Simulation summary

Task: estimate the SevenNet-l3i5 (machine-learned potential) result for Ag5 Ni2 Pt1 [Cmmm].
Answer: B0 141 GPa

Task: estimate the r²SCAN result for S substituting for P in In2GaPAs2 [P1] (1 in 6) (remark: doubtful).
Answer: substitution energy E_sub 0.19 eV

Task: estimate the r²SCAN result for the (10-10) facet of Pt1 Si1 Zr1 [P-62m] (3.8 Å thick film) (remark: doubtful).
Answer: vacuum work function 4.74 eV

Q: What does LDA give for the point defect Nb(Al)⁰ (site 6 of 6) in Al12 Nb3 Ta1 [P2/m] (32 atoms per supercell)?
A: The density of states within about 0.4 eV of the Fermi energy is 0.264 states/eV per atom.

Task: estimate the HSE06 result for the point defect Cu(Ag) in Ag1 O8 P3 [C2/m] (on 1 of 4 sublattice sites).
Answer: calculated largest spacing between adjacent energy levels near the Fermi level 4.010 eV and calculated HOMO-LUMO gap 4.010 eV

Q: What does AM05 give for the point defect Te(Ge) in cubic antiperovskite Ca3GeO (on 1 of 8 sublattice sites) (remark: doubtful: the k-mesh, or the interpolation on it, may be too coarse)?
A: The substitution energy E_sub is -0.48 eV.

Q: What does GGA-PBEsol give for Hf1 Sc1 Ti5 Zr1 [Amm2]?
A: The density of states within about 0.4 eV of the Fermi energy is 1.145 states/eV per atom and the ΔH_mix relative to ScHfZr6 (Amm2) and ScHfTi6 (Amm2) is 5.260 meV/atom.

Task: estimate the MACE-MPA-0+D3(BJ) (machine-learned potential) result for I4 Mg1 V1 [P2/m].
Answer: isotropic shear modulus μ (Hill approximation) 12.90 GPa, VRH-averaged elastic modulus E 32.64 GPa and Poisson's ratio νH in the Hill approximation 0.265

Task: estimate the HSE06+D3(BJ) result for the point defect Ge(W) in 2H-WSe2 [P63/mmc] (on 1 of 18 sublattice sites) (remark: doubtful).
Answer: calculated largest spacing between adjacent energy levels near the Fermi level 0.455 eV
As measured, undoped WSe2 (P63/mmc) has a band gap of 1.2 eV (indirect).

Task: estimate the PET-OMAD-S+D3(BJ) (machine-learned potential) result for Cs2Pt3Te4 [Fmmm] (remark: doubtful: it relaxed to a cell whose proportions differ from the given one's by over 8%).
Answer: formation enthalpy -0.47 eV/atom

Q: What does r²SCAN give for the point defect Ga(In) in In1 N2 Zr4 [Cmcm] (on 1 of 4 sublattice sites)?
A: The unit-cell parameter a is 3.423 Å, the lattice constant b is 11.35 Å, the lattice constant c is 11.77 Å, the mean distance between the dopant and its 6 nearest neighbours is 2.808 Å and the change in cell volume per atom is -1.326 %.

Task: estimate the HISS+SOC result for Bi6 Ca8 Sr1 [R-3].
Answer: electron effective mass 0.11 m_e